{"compound": "Na₃Ho₃TeS₈", "space_group": "R3̄m, no. 166", "method": "r²SCAN", "electron mass (in the ab plane) [m_e]": 0.39, "electron mass (along c) [m_e]": 0.98}
{"compound": "C10H8MnN14", "space_group": "P-1", "method": "r²SCAN+rVV10", "electron mass (at 21° from the normal to the bc plane) [m_e]": 6.0, "electron mass (at 19° from c) [m_e]": 42}
{"compound": "C12H10CuN2O6", "space_group": "Cc", "method": "r²SCAN+rVV10", "electron mass (at 9° from c) [m_e]": 14, "electron mass (at 9° from the normal to the bc plane) [m_e]": 22, "electron mass (along b) [m_e]": 39}
{"compound": "RbTaB2O6", "space_group": "Pmn21", "method": "r²SCAN", "electron mass (along b) [m_e]": 0.59, "electron mass (along c) [m_e]": 1.3, "electron mass (along a) [m_e]": 2.0}